According to PBEsol, CuVSSe (space group Pmm2) (-0.5% biaxial strain parallel to (001)) has a magnetic moment of 0.50 μ_B/atom. According to PET-OMat-S (machine-learned potential), Co₂Ni₂SiGe₃ (space group Pm) has a K0 of 148 GPa.